DFT results

2H-zinc selenide(10-10), 10.3-Å-thick slab; DFT-PBEsol; ionization potential 5.66 eV [experiment: ZnSe (F-43m): ionisation energy 6.7 eV (sum of band gap and electron affinity)]
ruthenium ditelluride, slab model of the (010) surface, around 13 angstroms thick, outermost tellurium swapped out for sulfur; hybrid DFT (HSE06); ionization potential 5.30 eV
ordered In0.5Ga0.5Se [R3m], nanosheet, number of layers: 1; DFT-PBEsol (remark: doubtful); ionization potential 6.08 eV
wurtzite zinc sulfide(10-10), 9.8-Å-thick slab; DFT-PBEsol; ionization potential 5.96 eV [experiment: ZnS (phase not stated): ionisation energy 7.6 eV]
Al3NPAs(11-20) [P3m1], 7.3-Å-thick slab; DFT-PBEsol; ionization potential 5.32 eV
ordered SnSe0.25S0.75 [Pm], nanosheet, number of layers: 1; DFT-PBE (remark: doubtful); ionization potential 4.20 eV
lead telluride(110) [Fm-3m], 4.5-Å-thick slab; DFT-PBE; ionization potential 4.58 eV [experiment: PbTe (Fm-3m): ionisation energy 4.9 eV (photoemission threshold)]
ordered Al0.5In0.25Ga0.25Se, nanosheet; r²SCAN+D3(BJ) (remark: doubtful); ionization potential 6.23 eV
GaAlP2 [R3m], (11-20) surface, 5.8 Å film; RPBE; ionization potential 5.51 eV
ordered W0.5Mo0.5TeSe, nanosheet; LAK; ionization potential 4.91 eV
silver aluminum telluride(110) [I-42d], 8.8-Å-thick slab; PBEsol+D3(BJ); ionization potential 5.22 eV
zinc-blende BP [F-43m], (110) surface, 8.0 Å film; SCAN; ionization potential 5.95 eV
Ga2InP2Sb(11-20) [P3m1], 4.1-Å-thick slab; revPBE; ionization potential 5.13 eV
lithium calcium germanate(100) [I-42m], 10.3-Å-thick slab; DFT-PBEsol; ionization potential 7.03 eV
In2AlP3 [P3m1], (11-20) surface, 8.2 Å film; PBEsol+D3; ionization potential 5.37 eV
β-potassium bismuth sulfide(11-20), 8.2-Å-thick slab; PBE0@PBE; ionization potential 5.23 eV
zinc silicon nitride(11-20) [P3m1], 6.2-Å-thick slab; DFT-PBE; ionization potential 5.39 eV
Li4PH(001) [I4_1/a], 9.0-Å-thick slab; DFT (r2SCAN); ionization potential 3.49 eV
ordered In0.5Al0.5P0.5As0.5(11-20) [R3m], 4.1-Å-thick slab; PBEsol+D3; ionization potential 5.50 eV
Al2GaPAs2(11-20) [P3m1], 4.0-Å-thick slab; DFT (LDA); ionization potential 5.81 eV
KMgNiO6I [P312], (11-20) surface, 10.4 Å film; DFT (r2SCAN); ionization potential 6.03 eV
SnSSe [C2/m], nanosheet, number of layers: 1; TPSS; ionization potential 6.20 eV
magnesium metagermanate(100) [C2/m], 6.2-Å-thick slab; hybrid DFT (HSE06); ionization potential 9.20 eV
indium gallium sulfide (InGa5S6), nanosheet; DFT-PBE (remark: doubtful); ionization potential 6.27 eV
WSBr(001) [F-43m], 15.1-Å-thick slab; DFT-PBE; ionization potential 4.57 eV
gallium phosphide(11-20) [R-3m], 5.8-Å-thick slab; PBE0@PBE; ionization potential 5.68 eV [experiment: GaP (F-43m): ionisation energy 6.05 eV]
CdPb3O4 [P4mm], sheet, 2 layers; PBE0@PBE (remark: doubtful); ionization potential 5.33 eV
LiNbO3-type lithium tantalate(11-20), 7.7-Å-thick slab; DFT-PBEsol; ionization potential 7.03 eV
SnSiO4 [Pmn21], (100) surface, 8.9 Å film; HSE06@PBE; ionization potential 7.77 eV
Sc2Ge2S5, nanosheet; WC; ionization potential 6.20 eV
ordered Sn0.5Ge0.5Se0.5Te0.5 [Pm], nanosheet, number of layers: 1; RPBE (remark: doubtful); ionization potential 3.83 eV
GaAl4Sb5 [Imm2], (100) surface, 8.7 Å film; DFT (r2SCAN); ionization potential 5.04 eV